Computed values

Crystal	Space group	Case	Theory	Remark	Electron affinity [eV]	expt.
β-HfNI	-	freestanding sheet, 3 ML	PBE+D3(BJ)	-	4.01	-
ScGaS3	-	neutral Sc-on-Ga antisite in a sheet, 35-atom cell	PBE	doubtful	5.84	-
cubic PdAs<sub>2</sub>	No. 205	(001) facet, 6.1 Å thick layer	r2SCAN	-	4.93	-
wurtzite ZnTe	No. 186	(10-10) facet, 11.1 Å thick layer	PBE0@PBE	-	2.74	ZnTe (zincblende, F-43m): electron affinity 3.53 eV
monoclinic GaIn<sub>3</sub>Se<sub>4</sub>	No. 6	freestanding sheet, 2 ML	HSE06	doubtful	4.29	-
ScHO2	Cmc21	sheet, 2 layers	r2SCAN+D3(BJ)	-	0.66	-
hexagonal Bi<sub>2</sub>Li<sub>3</sub>Na<sub>3</sub>	No. 187	(11-20) facet, 10.4 Å thick layer	PBE	-	3.14	-
monoclinic Mo<sub>2</sub>WS<sub>3</sub>Se<sub>3</sub>	No. 8	freestanding sheet, 1 ML	LDA	doubtful	3.55	-
TiSnS4	Imma	(110) surface, 10.0 Å film	RPBE	-	5.18	-
rhombohedral InS	No. 160	freestanding sheet, 4 ML	vdW-DF-cx	doubtful	5.04	-
orthorhombic ZrSSe	No. 74	(110) facet, 10.7 Å thick layer	r2SCAN	-	5.15	-
AlN	F-43m	(110) surface, 12.4 Å film	PBE0@PBE	-	2.35	AlN (P63mc): electron affinity 1.9 eV